DFT results

Calculations on CdPbSeTe in P3m1 with revPBE+D3(BJ) yield a ΔE_f of -0.24 eV/atom.

With rSCAN, we obtain for P2Zn3 in Pn-3m (remark: doubtful: it includes the strain energy of another functional's geometry) a ΔE_f of -0.07 eV/atom. As measured, P2Zn3 (P42/nmc) has a formation enthalpy of -165.3 kJ/mol (298 K).

With SevenNet-0 (machine-learned potential), we obtain for FeIrNiPt in P2/m (remark: not the ground state) a ΔE_f of -0.03 eV/atom.

With WC, we obtain for InSnSr in Pnma (remark: doubtful: it includes the strain energy of another functional's geometry) a ΔE_f of -0.56 eV/atom.